formula & symmetry & case & theory & remark & result \\
\hline
a-InGaZnO (In:Ga:Zn = 1:1:2) & - & O atom (neighbours Ga at 1.86 Å (which has 4 O), Zn at 1.99 Å (4 O), In at 2.17 Å (4 O), Zn at 2.21 Å (5 O); 3.74 Å from the defect) at an O vacancy (charge 0; the missing O was bonded to 2 In and 2 Zn; nearest metals Zn at 1.7 Å, In at 1.8 Å, In at 2.5 Å, Zn at 2.6 Å and Zn at 3.5 Å), 1 eV broadening, energy scale calibrated to ZnO's measured peak & r²SCAN with a full core hole & not checked against measurements; a learned potential made the glass & peak photoabsorption cross section in the single-peaked O K-edge spectrum 1.21 Mb \\
hydroxylated m-ZrO$_2$($\bar{1}$11) with 4.5 bridging OH/nm² & - & reaction Ru(tmm)(CO)3 → Ru(tmm)(CO)2* + CO (Ru(tmm)(CO)3 = tricarbonyl(trimethylenemethane)ruthenium) at a full inhibitor layer of acetic acid (bound by AcOH + OH* → C2H3O2* + H2O; 4.5 per nm²), 1.33 nm² cell, gas at 10 Pa & transition-state theory on optB88-vdW//r²SCAN+rVV10 & not checked against measurements; from a constrained structure, not a true saddle; with estimated vibrations & log10(k/s⁻¹) from the adsorbed state at 250 °C -21.5 \\
surface reaction cyclo[C(C(CH)(CH$_2$))CCHC(CH$_2$)CHCH](a) → cyclo[C(C(C)(CH$_2$))CCHC(CH$_2$)CHCH](a) + H(a) on the Ru(10$\bar{1}$5) facet & - & - & rev-vdW-DF2 & this method missed its lab check & E$_a$ from the adsorbed reactant 0.90 eV \\
single H atom trapped in an O vacancy in low-density amorphous InGaZnO$_4$ (5.24 g cm⁻³) & - & mean over sites & r2SCAN & a learned potential made the glass; not checked against measurements; the RPA puts such levels lower in energy; some of its traps are shallow in r2SCAN, and may ionise in a larger cell & (−/+) defect level below the bottom of the conduction band -0.64 eV; energy separation E$_C$ − E$_T$ for the +1/-1 transition, each charge state having made any downhill hop -0.76 eV \\
Si (silicon) & - & selenium–vacancy pair (Se$_{\mathrm{Si}}$–V$_{\mathrm{Si}}$), charge -1, spin 1/2, about Cs symmetry, nucleus: Si with 4 Si at 2.36 to 2.38 Å, 6.22 Å from the atom with the most spin, mean of 2 alike & r²SCAN on HSE06 geometries & sensitive to the k-mesh & spin density integrated over the atom's Voronoi cell 0.016 electrons \\
amorphous In-Ga oxide (In:Ga = 3:1) & - & O atom (bonded to 3 In; to 4 In without the defect; 3.11 Å from the defect) at an O vacancy holding one H (charge -1; as H on metal; the missing O was bonded to 3 In and 1 Ga; nearest metals In at 2.1 Å, Ga at 2.2 Å, In at 2.5 Å, In at 2.7 Å and In at 3.7 Å) & LAK on r²SCAN geometries & such values missed their lab check; a learned potential made the glass; it may ionize in a larger cell; metals trap two of the electrons, and in HSE06 such forms are almost never as stable as charge +1 & nuclear quadrupole coupling constant C_Q of ¹⁷O 4.01 MHz \\
benzene adsorbed on hydroxylated α-Al2O3(0001), with 15.3 bridging OH per nm² & - & coverage 0.73 per nm², intact & r²SCAN+rVV10 & - & shortest nonbonded distance from C of the adsorbed species to H of the substrate surface 2.44 Å \\
Si-rich a-SiN:H with 13 at.% H (Si$_{52}$N$_{56}$H$_{16}$ model) & - & one H2O molecule, at one cell's lowest site, centred 2.38 Å from the nearest atom of the undisturbed glass, closest contact H to N 2.06 Å & r²SCAN on r²SCAN+rVV10 geometries & not checked against measurements; the glass is a bond-switching model; for the intact gas, which may also react with the glass & gas insertion energy E$_{ins}$ (w.r.t. the free gas, negative for binding) -0.26 eV \\
Al(CH$_3$)$_3$Br adsorbate on the Al/Sc-terminated Al$_3$Sc(111) facet & - & - & rev-vdW-DF2 & an adsorbate has partly split & net Bader charge of the adsorbate -0.83 e; ΔΦ upon adsorption (1 adsorbate per 1.16 nm²) 0.12 eV; highest-frequency harmonic mode of the adsorbate 3008 cm-1 \\
bare Ir(111) & - & surface Ir atom (bonded to 9 Ir, and to C of the adsorbate; 0.1 Å above the adsorbate-free surface's top heavy atom) beside intact adsorbed pyridine, coverage 0.98 per nm² & r²SCAN on r²SCAN+rVV10 geometries & - & ground-state QTAIM charge of Ir 0.04 e; Bader charge on Ir in the core-hole state, including the charge of the hole -0.12 e \\
orthorhombic Rh$_2$Si & Pnma & (101)-oriented surface, outer planes as cut: Rh/Si/Rh/Rh at depths of 0.0/0.4/0.6/0.8 Å, axes: 5.5 × 3.9 × 7.4 Å & rev-vdW-DF2 & not checked against measurements & work function Φ 5.0 eV \\
dissociative ionization of gaseous W(CO)(PH$_3$) by electron impact to give W(PH$_3$) + CO⁺ + 2 e⁻ & - & - & CCSD(T)//ωB97X-D3(BJ) & not checked against measurements; a ground state's spin is unsure & 0 K thermochemical limit for the reaction 15.58 eV \\
the reaction Mo(N(CH3)2)2* → Mo(CH3NCH2)(N(CH3)2)* + H* on Mo(110) & - & - & RPBE//rev-vdW-DF2 & this method puts whole depositions too far uphill & reaction energy at infinite separation of the adsorbed species -0.55 eV \\
silicon oxycarbide (amorphous, 9 at% C, 0 at% H, model formula Si$_{42}$C$_{10}$O$_{64}$) & - & one H2 molecule, at one cell's bottleneck, in a ring of 7 Si and 7 O atoms, centred 2.3 Å from the nearest atom of the undisturbed glass, closest contact H to O 2.21 Å & transition-state theory on r²SCAN+rVV10 & not checked against measurements; the glass is a bond-switching model; uncertain by an order of magnitude or more; a real film may be far more permeable & log₁₀[P/(mol m⁻¹ s⁻¹ Pa⁻¹)] (that cell, dilute gas, 25 °C) -18.1; log₁₀[P/(mol m⁻¹ s⁻¹ Pa⁻¹)] (that cell, dilute gas, 200 °C) -16.3; log₁₀[P/(mol m⁻¹ s⁻¹ Pa⁻¹)] (that cell, dilute gas, 400 °C) -15.3; log₁₀[P/(mol m⁻¹ s⁻¹ Pa⁻¹)] (that cell, dilute gas, 900 °C) -14.2 \\
GaN (P63mc) with Sn on 6.25% of the Ga sites (2.7×10²¹ cm⁻³) & - & periodic array of neutral dopants, at the undoped r2SCAN lattice, no spin-orbit coupling & TASK on r²SCAN geometries & the same calculation in HSE06 missed its lab check; the Fermi level is uncertain & Fermi energy measured from the top of the valence band 4.341 eV; blue shift of the absorption edge 1.685 eV \\
the gas-phase reaction ZnCl(OMe) → ZnCl + OMe & - & - & a collision-limit estimate on ωB97M(2)//PBE0-D3(BJ) & not checked against measurements & log10(k∞,max/s⁻¹) at 200 °C -20.1; log10(k∞,max/s⁻¹) at 300 °C -13.5; log10(k∞,max/s⁻¹) at 400 °C -8.9 \\